compound & space group & case & method & remark & result \\
\hline
CaGa2O4 & Pna21 & praseodymium atom occupying a calcium lattice site (Pr(Ca)), site 4a at 0.11 0.0 0 & r²SCAN with HSE06 band edges & 4f levels left out & trap level Et − Ev (+1/0) 4.83 eV; trap depth Ec − Et (+1/0) 0.04 eV \\
zincblende AlAs & - & F(i) migration, q = -1 & r2SCAN meta-GGA & not checked against measurements & 3D migration barrier 1.40 eV \\